## (100)-oriented Y4Mg3Ru2 surface (P2/m), Mg termination above Y and, on the other side, Y termination above Mg
DFT-r2SCAN results
average surface energy: 0.78 J/m²
tensile surface stress averaged over both faces and all in-plane directions: 1.2 N/m

## (001)-oriented double perovskite Ca2FeReO6 surface, Ca2O2 termination above 2 O and, on the other side, 2 O termination above FeRe
DFT-r2SCAN results
average surface energy: 1.30 J/m²
tensile surface stress averaged over both faces and all in-plane directions: 0.7 N/m

## (100)-oriented La6Ir2Te3Se surface (C2/m), La termination above TeSe and, on the other side, Te termination above LaIr
r2SCAN+rVV10 results
average surface energy: 0.71 J/m²
tensile surface stress averaged over both faces and all in-plane directions: 1.1 N/m

## (115)-oriented Co7Ni3 surface (Amm2), Co7Ni3 termination above Co7Ni3
DFT-r2SCAN results
average surface energy: 2.29 J/m²
tensile surface stress averaged over both faces and all in-plane directions: 2.3 N/m